Simulation summary

trigonal ordered Sn0.5Si0.5C (space group P3m1) by DFT-PBE => m_e* 0.34 m₀
tetragonal Sr2AlTaO6 (space group P4/mmm), +1.5% (001) biaxial strain, out-of-plane dimension fixed by DFT (r2SCAN) (remark: doubtful) => m_e* 0.45 m₀
cubic perovskite YAlO3 (space group Pm-3m), at 7.5 GPa by DFT-PBE => m_e* 0.44 m₀
monoclinic BaSrTi2O6 (space group Pm), under uniaxial strain of +1.5% in the [010] direction by DFT-PBE (remark: doubtful: the cells may differ in a second way, such as a distortion that only some of them made, so their differences needn't come from the stated change) => m_e* 0.59 m₀
tetragonal ordered Hf0.5Zr0.5O2 (space group P-4m2) by vdW-DF-C09 => m_e* 0.82 m₀
Mo3S5Te, nanosheet, +1% equibiaxial in-plane strain by DFT-PBE => m_e* 0.47 m₀
Mg3ZnSe4 (space group P-43m) by AM05 => m_e* 0.17 m₀
tetragonal K2TaNbO6 (space group P4mm) by DFT-PBEsol (remark: doubtful) => m_e* 0.40 m₀
spinel Lu2CdSe4 by DFT-PBEsol => m_e* 0.14 m₀
monoclinic Ga2AlAs3 (space group Cm) by DFT-PBEsol => m_e* 0.05 m₀
orthorhombic CdHg2Zn2S5 (space group Imm2) by DFT-PBEsol => m_e* 0.09 m₀
monoclinic Al5InGa2Sb2As6 (space group Pm), under uniaxial strain of +2% in the [010] direction by DFT-PBE => m_e* 0.07 m₀
alpha-LiAlO2 by PBE+D4 => m_e* 0.51 m₀
tetragonal Sr2HfZrO6 (space group P4/mmm), pressure: 20 GPa by WC => m_e* 0.43 m₀
SnO2, nanosheet, uniaxial strain ε_yy = +2%, y in-plane and ⊥ shortest lattice vector by DFT-PBE => m_e* 0.35 m₀
monoclinic Y9Sc2InN12 (space group C2/m), under uniaxial strain of +3% in the [001] direction by DFT-PBE (remark: doubtful) => m_e* 0.26 m₀